Simulation summary

compound; symmetry; case; method; result
rhombohedral Sc₄Sr₃O₉; R3; (011̄2)-oriented surface, another termination; r²SCAN; surface energy 1.04 J/m2
hexagonal Pt₂Si₃; P6₃/mmc; (101̄0)-oriented surface; PBEsol; surface energy 1.22 J/m2
orthorhombic SrSi₆N₈; Imm2; -; r²SCAN; "density 3.47 g/cm³; energy above competing phases -4 meV/atom; cohesive energy 5.84 eV/atom"
monoclinic ZrSe₂Cl₂; C2/m; -; r²SCAN+rVV10; bulk modulus 27 GPa